Crystal; Space group; Functional; Remark; Result; experiment
CsCl-type TlBr; Pm-3m; rVV10; -; unit cell dimension a 4.002 Å; a = 3.97 Å (CsCl type, 298 K)
potassium lead chloride (KPb2Cl5); P21/c; DFT (PBEsol); "it relaxed far from the starting structure; the highest polar mode's"; TO phonon wavenumber at the Brillouin zone centre 212 cm-1; -